{"compound": "titanium vanadium telluride (Ti₃VTe₈)", "space_group": "#166", "system": "nanosheet, 1 layer", "method": "HSE12", "remark": "doubtful", "work function [eV]": 5.24}
{"compound": "Co-Pt-Ni compound Co₂Pt₂Ni₃", "space_group": "#160", "system": "(112̄0)-oriented surface, 3.9 Å film", "method": "DFT (PBEsol)", "work function [eV]": 4.91}
{"compound": "Rh-Ni compound RhNi", "space_group": "#141", "system": "(100)-oriented surface, 3.6 Å film", "method": "HSEsol", "remark": "doubtful", "work function [eV]": 4.64}
{"compound": "La-Ag-Cu compound La₂AgCu", "system": "thin film exposing the (110) face, about 8 Å thick, with Au for the outermost Ag", "method": "v2-sregTM", "work function [eV]": 3.04}
{"compound": "Hf3 S9 Te1 Zr2", "system": "point defect Bi_S (site 3 of 9) in a sheet, 1 in 18", "method": "r2SCAN meta-GGA", "remark": "doubtful", "work function [eV]": 5.47}
{"compound": "hafnium titanium telluride (HfTiTe₄)", "space_group": "#10", "system": "nanosheet, 2 layers", "method": "r2SCAN meta-GGA", "work function [eV]": 4.95}
{"compound": "C1 Si1 Zr2", "space_group": "#31", "system": "(100)-oriented surface, 6.4 Å film", "method": "DFT (PBEsol)", "work function [eV]": 3.26}
{"compound": "Y-Sc-Au compound Y₂ScAu₂", "space_group": "#127", "system": "(100)-oriented surface, 11.9 Å film", "method": "N12", "work function [eV]": 3.01}
{"compound": "C2 S1 Se1 Ti4", "space_group": "#187", "system": "(112̄0)-oriented surface, 8.0 Å film", "method": "DFT (PBEsol)", "work function [eV]": 3.88}
{"compound": "calcium silver gallium sulfide (CaAg₂GaS₄)", "space_group": "#121", "system": "(100)-oriented surface, 6.8 Å film", "method": "HISS", "work function [eV]": 7.09}
{"compound": "Nb3CN2", "space_group": "P21", "system": "(010) surface, 15.6 Å film", "method": "vdW-DF-cx", "work function [eV]": 3.01}
{"compound": "CoPt5Ni4", "space_group": "P4/mmm", "system": "(110) surface, 7.6 Å film", "method": "HSE06 hybrid DFT", "remark": "doubtful", "work function [eV]": 4.79}
{"compound": "Ni-Sn compound NiSn", "space_group": "#191", "system": "(101̄1)-oriented surface, 8.3 Å film", "method": "r²SCAN+rVV10", "work function [eV]": 4.76}
{"compound": "C1 P2 Sc4", "space_group": "#55", "system": "(010)-oriented surface, 15.5 Å film", "method": "r2SCAN meta-GGA", "work function [eV]": 2.76}
{"compound": "Ti-Au-Zn compound TiAuZn₂", "system": "thin film exposing the (110) face, about 9 Å thick", "method": "DFT (PBEsol)", "work function [eV]": 4.62}
{"compound": "lanthanum gold zinc silicide (La₂AuZnSi₂)", "space_group": "#187", "system": "(112̄0)-oriented surface, 10.6 Å film", "method": "DFT (PBEsol)", "work function [eV]": 3.71}